Calculated properties

According to r2SCAN, ScPtGe (Pnma) has a reflectivity for light of wavelength 450 nm of 43 %, a reflectivity for light of wavelength 550 nm of 41 %, a reflectivity for light of wavelength 633 nm of 44 % and a reflectivity for light of wavelength 650 nm of 45 %.

At the r2SCAN level, TaMnP (P-62m) shows a reflectivity for light of wavelength 450 nm of 51 %, a reflectivity for light of wavelength 550 nm of 54 %, a reflectivity for light of wavelength 633 nm of 56 % and a reflectivity for light of wavelength 650 nm of 56 %.

At the r2SCAN level, PdAu<sub>2</sub>Ga<sub>4</sub> (C2/m) shows a reflectivity for light of wavelength 450 nm of 61 %, a reflectivity for light of wavelength 550 nm of 64 %, a reflectivity for light of wavelength 633 nm of 70 % and a reflectivity for light of wavelength 650 nm of 70 %.

According to r2SCAN, ScMg<sub>2</sub>Rh<sub>3</sub> (P-3m1) has a reflectivity for light of wavelength 450 nm of 50 %, a reflectivity for light of wavelength 550 nm of 53 %, a reflectivity for light of wavelength 633 nm of 55 % and a reflectivity for light of wavelength 650 nm of 55 %.

According to r2SCAN, CaLa<sub>2</sub>Pd<sub>4</sub>Al<sub>3</sub> (P-4m2) has a reflectivity for light of wavelength 450 nm of 38 %, a reflectivity for light of wavelength 550 nm of 56 %, a reflectivity for light of wavelength 633 nm of 56 % and a reflectivity for light of wavelength 650 nm of 56 %.

According to r2SCAN, SrCuAu<sub>11</sub> (C2/m) has a reflectivity for light of wavelength 450 nm of 47 %, a reflectivity for light of wavelength 550 nm of 61 %, a reflectivity for light of wavelength 633 nm of 70 % and a reflectivity for light of wavelength 650 nm of 72 %.

According to r2SCAN, La<sub>2</sub>Rh<sub>2</sub>Cu (Immm) has a reflectivity for light of wavelength 450 nm of 50 %, a reflectivity for light of wavelength 550 nm of 50 %, a reflectivity for light of wavelength 633 nm of 50 % and a reflectivity for light of wavelength 650 nm of 50 %.

At the r2SCAN level, ScPd<sub>2</sub>Cu<sub>2</sub> (C2/m) shows a reflectivity for light of wavelength 450 nm of 50 %, a reflectivity for light of wavelength 550 nm of 50 %, a reflectivity for light of wavelength 633 nm of 49 % and a reflectivity for light of wavelength 650 nm of 50 %.

At the r2SCAN level, CaZn<sub>3</sub>Al<sub>4</sub> (P4/mmm) shows a reflectivity for light of wavelength 450 nm of 63 %, a reflectivity for light of wavelength 550 nm of 62 %, a reflectivity for light of wavelength 633 nm of 52 % and a reflectivity for light of wavelength 650 nm of 50 %.

At the r2SCAN level, NiRh<sub>5</sub>Ga<sub>6</sub> (C2/m) shows a reflectivity for light of wavelength 450 nm of 47 %, a reflectivity for light of wavelength 550 nm of 45 %, a reflectivity for light of wavelength 633 nm of 47 % and a reflectivity for light of wavelength 650 nm of 48 %.

According to r2SCAN, Ni2PdSe4 (Fd-3m) has a reflectivity for light of wavelength 450 nm of 49 %, a reflectivity for light of wavelength 550 nm of 55 %, a reflectivity for light of wavelength 633 nm of 59 % and a reflectivity for light of wavelength 650 nm of 60 %.

According to r2SCAN, ScPd<sub>2</sub>Ga<sub>2</sub> (Pmmn) has a reflectivity for light of wavelength 450 nm of 42 %, a reflectivity for light of wavelength 550 nm of 51 %, a reflectivity for light of wavelength 633 nm of 56 % and a reflectivity for light of wavelength 650 nm of 57 %.

According to r2SCAN, ZrPd<sub>9</sub>In<sub>2</sub> (P4/mmm) has a reflectivity for light of wavelength 450 nm of 60 %, a reflectivity for light of wavelength 550 nm of 68 %, a reflectivity for light of wavelength 633 nm of 59 % and a reflectivity for light of wavelength 650 nm of 58 %.

At the r2SCAN level, MgGeP (R-3m) shows a reflectivity for light of wavelength 450 nm of 32 %, a reflectivity for light of wavelength 550 nm of 28 %, a reflectivity for light of wavelength 633 nm of 25 % and a reflectivity for light of wavelength 650 nm of 25 %.

At the r2SCAN level, LaSnGe (Cmcm) shows a reflectivity for light of wavelength 450 nm of 47 %, a reflectivity for light of wavelength 550 nm of 54 %, a reflectivity for light of wavelength 633 nm of 62 % and a reflectivity for light of wavelength 650 nm of 63 %.

At the r2SCAN level, PtAg<sub>3</sub> (P4/mmm) shows a reflectivity for light of wavelength 450 nm of 56 %, a reflectivity for light of wavelength 550 nm of 65 %, a reflectivity for light of wavelength 633 nm of 67 % and a reflectivity for light of wavelength 650 nm of 68 %.